First-principles data

Calculations on gaseous InF2Cl (name: chlorodifluoroindium) with binary-encounter-Bethe (BEB) theory on Hartree-Fock orbitals with an ωB97M-V threshold (remark: this method missed its lab check) yield a peak total electron-impact ionisation cross-section of 7.98 Å². With binary-encounter-Bethe (BEB) theory on G0W0 levels//ωB97X-D3(BJ), we obtain for gaseous GaOF (name: fluorooxogallium) (remark: this method missed its lab check) a peak total electron-impact ionisation cross-section of 5.89 Å². With binary-encounter-Bethe (BEB) theory on G0W0 levels//ωB97X-D3(BJ), we obtain for gaseous AlH(NMe3) (name: hydrido(trimethylamine)aluminium) (remark: this method missed its lab check) a peak total electron-impact ionisation cross-section of 16.2 Å². With binary-encounter-Bethe (BEB) theory on Hartree-Fock orbitals with an ωB97M-V threshold, we obtain for gaseous SbH2 (name: antimony dihydride) (remark: this method missed its lab check) a peak total electron-impact ionisation cross-section of 5.99 Å². Calculations on gaseous SbF5 (name: antimony pentafluoride) with binary-encounter-Bethe (BEB) theory on G0W0 levels//ωB97X-D3(BJ) (remark: this method missed its lab check) yield a peak total electron-impact ionisation cross-section of 8.70 Å². With binary-encounter-Bethe (BEB) theory on G0W0 levels//ωB97X-D3(BJ), we obtain for gaseous MoH2Cl2 (name: dichlorodihydridomolybdenum) (remark: not checked against measurements) a peak total electron-impact ionisation cross-section of 12.9 Å² and an electron impact energy at maximum σ$_{ion}$ of 68 eV. With binary-encounter-Bethe (BEB) theory on Hartree-Fock orbitals with an ωB97M-V threshold, we obtain for gaseous GaCl2(dmae) (name: dichloro(2-dimethylaminoethoxo)gallium) (remark: this method missed its lab check) a peak total electron-impact ionisation cross-section of 21.4 Å². Calculations on gaseous B(CH2SiMe3)Cl2 (name: dichloro(trimethylsilylmethyl)borane) with binary-encounter-Bethe (BEB) theory on Hartree-Fock orbitals with an ωB97M-V threshold (remark: this method missed its lab check) yield a peak total electron-impact ionisation cross-section of 21.7 Å².